cubic InP (space group F-43m), hydrogen–carbon defect pair (H_i–C_P), defect charge 0, point group C3v | PBEsol at r2SCAN's lattice | defect bond length d_H-C from a single-k-point calculation in the 64-site supercell 1.121 Å
alpha-Al2O3 (space group R-3c), hydrogen–carbon defect pair (H_i–C_O), charge state 0, C1 symmetry | DFT-r2SCAN | length of the defect's H-C bond 1.084 Å | total spin magnetic moment 1 μB
4H-SiC (space group P63mc), vacancy of Si next to interstitial H, 4H polytype, charge -2, C1 but nearly Cs symmetry | PBEsol at r2SCAN's lattice | length of the defect's H-C bond 1.117 Å
monoclinic ZrO2 (space group P21/c), hydrogen–carbon defect pair (H_i–C_O), net charge +1, oxygen site of coordination number 3, defect symmetry C1 | PBEsol at r2SCAN's lattice | length of the defect's H-C bond 1.107 Å
C (space group Fd-3m), Be on C's site next to interstitial H, charge -1, Cs symmetry | DFT-r2SCAN | length of the defect's H-C bond 1.124 Å | length of the defect's Be-H bond 1.219 Å | total spin magnetic moment 0 μB